Q: What does LDA give for Ge3N4 in P31c?
A: The directional harmonic mean hole mass ⟨1/mh*⟩⁻¹ is 1.383 m_0.

Q: What does LDA give for Sc₂Ge₂Te₅ in P-3m1, no. 164?
A: The directional harmonic mean hole mass ⟨1/mh*⟩⁻¹ is 0.780 m_0.

Task: estimate the PBEsol result for CuSn₄ in Ccce, no. 68 (under biaxial strain of -3% in the (010) plane) (remark: doubtful: the k-mesh, or the interpolation on it, may be too coarse).
Answer: half-trace of the in-plane stress tensor (compression negative) -4.527 GPa

Q: What does PBEsol give for Al₂NbSbO₈ in Cm, no. 8?
A: The G_Hill is 75.56 GPa, the VRH-averaged elastic modulus E is 198.6 GPa, the Poisson's ratio (Hill) is 0.314, the longitudinal wave velocity of the polycrystalline aggregate is 7.750 km s⁻¹ and the transverse acoustic velocity vT in polycrystalline form is 4.032 km s⁻¹.

Task: estimate the mBJ result for Cd₅S₃Se₂ in R3m, no. 160 (pressurized to 8 GPa).
Answer: directional harmonic mean hole mass ⟨1/mh*⟩⁻¹ 0.482 m_0

Task: estimate the PBEsol result for InGaN₂ in P4/mmm, no. 123 (remark: doubtful).
Answer: density of states within about 0.2 eV of the Fermi energy 0.106 states/eV per atom

Q: What does PET-OMAD-S (machine-learned potential) give for Cd5SeTe4 in I4/mmm?
A: The B0 is 55 GPa.

Q: What does LAK give for WMo in Cmmm, no. 65?
A: The volume per atom is 16.2 A^3/atom.